DFT results

formula; theory; remark; thermodynamic threshold energy at 0 K [eV]
electron-induced cleavage of a free RuCl2(OH) molecule into neutral RuCl2, the OH⁺ fragment ion and 2 outgoing electrons; B2GP-PLYP-D3(BJ)//ωB97X-D3(BJ); "not checked against measurements; a ground state's spin is unsure"; 15.40